Computed values

[r²SCAN] tetragonal LaMgGe in No. 129, (100) facet, LaMgGe termination above LaMgGe: γ_surf = 1.08 J m-2
[r²SCAN] cubic MgHfRhIr in No. 216, (100) facet, half a plane of RhIr termination above MgHf: γ_surf = 2.51 J m-2
[r2SCAN+rVV10] monoclinic C7H9BrCuN in No. 15, (100) facet, Cu termination above H: γ_surf = 0.18 J m-2
[r²SCAN] tetragonal Pr2Pd2In in No. 127, (110) facet, half a plane of In termination above Pr: γ_surf = 1.22 J m-2
[r²SCAN] monoclinic Li5TaO5 in No. 12, (010) facet, Li5TaO5 termination above Li5TaO5: γ_surf = 0.77 J m-2
[r2SCAN+rVV10] orthorhombic SnGeTe2 in No. 62, (001) facet, Ge termination above Te: γ_surf = 0.12 J m-2
[r²SCAN] triclinic SrBi2B4O10 in No. 2, (001) facet, O termination above O and BiO: γ_surf = 0.67 J m-2
[r²SCAN] Nb2VO6 in P42/mnm, (001) surface, ending in half a plane of VO2 over NbO2: γ_surf = 1.45 J m-2
[r2SCAN+rVV10] tetragonal lanthanum ditelluride in No. 129, (100) facet, LaTe2 termination above LaTe2: γ_surf = 0.82 J m-2
[r²SCAN] full-Heusler Pd2TiSn, (111) facet, half a plane of Sn termination above Pd: γ_surf = 1.37 J m-2
[r²SCAN] monoclinic Sm2OS2 in No. 14, (001) facet, S termination above S and O: γ_surf = 0.88 J m-2
[r²SCAN] PdSn in Pnma, (101) surface, ending in Sn over Pd2Sn: γ_surf = 1.05 J m-2
[r²SCAN] orthorhombic chromium diantimonide in No. 58, (101) facet, Sb termination above Cr: γ_surf = 0.66 J m-2
[r²SCAN] CaCuO2 in P4/mmm, (112) surface, ending in half a plane of O over CaCu: γ_surf = 1.14 J m-2
[r2SCAN+rVV10] orthorhombic dicopper sulfate in No. 70, (111) facet, Cu termination above O: γ_surf = 0.39 J m-2
[r²SCAN] Y5Ru2O12 in C2/m, (11-2) surface, ending in O over RuO4: γ_surf = 1.09 J m-2